Computed values

CuLa<sub>4</sub>O<sub>7</sub> [C2/m], Hf<sub>La</sub> (8-fold site), 1/12 substitution by HSE → substitution energy E<sub>sub</sub> -0.35 eV
AsC<sub>2</sub>SnZr<sub>4</sub> [P-6m2], Si<sub>As</sub>, 1/4 substitution by MACE-MPA-0 (machine-learned potential) → substitution energy E<sub>sub</sub> 1.11 eV
Y8Ge5Te [I-4], Pb substituting for Ge (site 1 of 2), 1 in 10 by r²SCAN → substitution energy E<sub>sub</sub> 0.77 eV
wurtzite cadmium sulfide, Ge<sub>Cd</sub>, 1/18 substitution by r²SCAN → substitution energy E<sub>sub</sub> 2.01 eV
TeO3 [R-3c], Be substituting for Te, 1 in 8 by HSE (remark: doubtful: it includes the strain energy of another functional's geometry) → substitution energy E<sub>sub</sub> 5.35 eV
CuIn<sub>3</sub>Ni [P3m1], Zn<sub>In</sub> (next to 3 Cu, 6 In and 2 Ni), 1/18 substitution by r²SCAN → substitution energy E<sub>sub</sub> -0.08 eV
Al<sub>2</sub>In<sub>3</sub>N<sub>8</sub>Sc<sub>3</sub> [P3m1], Co<sub>Al</sub> (site 2 of 2), 1/4 substitution by PET-OMat-S (machine-learned potential) → substitution energy E<sub>sub</sub> 4.43 eV
AgBiCa [Cmc2<sub>1</sub>], Pt<sub>Ag</sub>, 1/8 substitution by MS1 (remark: doubtful: it includes the strain energy of another functional's geometry) → substitution energy E<sub>sub</sub> -0.33 eV
InLa<sub>2</sub>Pd<sub>4</sub>Si<sub>3</sub> [P-4m2], Pt<sub>Pd</sub> (site 3 of 3), 1/16 substitution by r²SCAN+SOC (remark: doubtful: it includes the strain energy of another functional's geometry) → substitution energy E<sub>sub</sub> -0.59 eV
Au<sub>3</sub>LiNa<sub>2</sub> [P6<sub>3</sub>/mmc], K<sub>Na</sub>, 1/12 substitution by GGA-PBEsol → substitution energy E<sub>sub</sub> 0.46 eV
C<sub>6</sub>Hf<sub>3</sub>NbTa<sub>2</sub> [P-1], B<sub>C</sub> (next to 3 Hf, 2 Nb and 1 Ta), 1/12 substitution by r²SCAN+SOC (remark: doubtful: it includes the strain energy of another functional's geometry) → substitution energy E<sub>sub</sub> 0.59 eV
BIr<sub>6</sub>Ti<sub>2</sub> [Fm-3m], vanadium-for-titanium substitution, 1/8 substitution by r²SCAN-L → substitution energy E<sub>sub</sub> 1.72 eV
Sr2MoO5 [C2/m], Y substituting for Sr (6-fold site), 1 in 8 by r²SCAN → substitution energy E<sub>sub</sub> -1.01 eV
Al<sub>4</sub>Ca<sub>2</sub>CuGa<sub>3</sub> [C222], In<sub>Ga</sub> (5-fold site), 1/9 substitution by r²SCAN → substitution energy E<sub>sub</sub> 0.56 eV
V<sub>3</sub>W [P4/mmm], Nb<sub>W</sub>, 1/8 substitution by GGA-PBEsol → substitution energy E<sub>sub</sub> 0.42 eV
Cd<sub>3</sub>Hg<sub>3</sub>S<sub>2</sub>Te<sub>4</sub> [Pm], Se<sub>Te</sub> (site 2 of 4), 1/8 substitution by HSE → substitution energy E<sub>sub</sub> -0.18 eV
HgSeTeZn [P-4m2], Au<sub>Zn</sub> (next to 4 Se), 1/8 substitution by r²SCAN → substitution energy E<sub>sub</sub> 2.13 eV
AsNi<sub>2</sub> [Fm-3m], Fe<sub>Ni</sub>, 1/16 substitution by HSE (remark: doubtful: it includes the strain energy of another functional's geometry) → substitution energy E<sub>sub</sub> -0.43 eV
InMn<sub>2</sub>O<sub>6</sub>Sc [R3], Ge<sub>In</sub>, 1/4 substitution by HSE (remark: doubtful: it includes the strain energy of another functional's geometry) → substitution energy E<sub>sub</sub> -0.99 eV
CaC2-type barium peroxide, Be<sub>O</sub>, 1/32 substitution by r²SCAN → substitution energy E<sub>sub</sub> 2.92 eV
Cu3Au-type Pt<sub>3</sub>Ti, Cd<sub>Ti</sub>, 1/8 substitution by r²SCAN (remark: doubtful) → substitution energy E<sub>sub</sub> 1.52 eV
AgAu<sub>5</sub>Ga [P4/mmm], Li<sub>Ga</sub>, 1/4 substitution by r²SCAN → substitution energy E<sub>sub</sub> -0.26 eV
S<sub>4</sub>Se<sub>4</sub>Sn<sub>3</sub>Zr [C2/m], Br<sub>S</sub> (next to 2 Sn and 1 Zr), 1/8 substitution by N12 (remark: doubtful: it includes the strain energy of another functional's geometry) → substitution energy E<sub>sub</sub> -0.56 eV
Ga8TeSe5S2 [Pm], Pb substituting for Ga (site 1 of 8), 1 in 32 by HSE06+D3(BJ) (remark: doubtful: it includes the strain energy of another functional's geometry) → substitution energy E<sub>sub</sub> 2.21 eV
MnCN<sub>2</sub> (manganese carbodiimide) [R-3m], As<sub>N</sub>, 1/16 substitution by PET-OMat-S (machine-learned potential) → substitution energy E<sub>sub</sub> 3.41 eV
CdI<sub>4</sub>Zn [P-4m2], Br<sub>I</sub> (next to 2 Cd), 1/16 substitution by r²SCAN+rVV10 (remark: doubtful: it includes the strain energy of another functional's geometry) → substitution energy E<sub>sub</sub> -0.33 eV
Al<sub>7</sub>InN<sub>8</sub> [Pm], O<sub>N</sub> (site 2 of 8), 1/16 substitution by r²SCAN → substitution energy E<sub>sub</sub> -0.05 eV
Ca2MgO3 [P-3m1], S substituting for O (next to 3 Ca and 3 Mg), 1 in 12 by MACE-MPA-0 (machine-learned potential) → substitution energy E<sub>sub</sub> 3.66 eV
SrHfO<sub>3</sub> (strontium hafnate) [R-3c], Nb<sub>Hf</sub>, 1/6 substitution by MS-PBEl (remark: doubtful: it includes the strain energy of another functional's geometry) → substitution energy E<sub>sub</sub> 3.31 eV
B19 PdTi [Pmma], Hf<sub>Ti</sub>, 1/16 substitution by r²SCAN+SOC (remark: doubtful: it includes the strain energy of another functional's geometry) → substitution energy E<sub>sub</sub> -0.13 eV
CaGe<sub>2</sub>MgNi [I-4m2], Sc<sub>Ca</sub>, 1/5 substitution by WC (remark: doubtful: it includes the strain energy of another functional's geometry) → substitution energy E<sub>sub</sub> 0.03 eV
Al<sub>4</sub>ScW<sub>2</sub> [I4/mmm], Sn<sub>Al</sub>, 1/16 substitution by PET-OMat-S (machine-learned potential) → substitution energy E<sub>sub</sub> 0.95 eV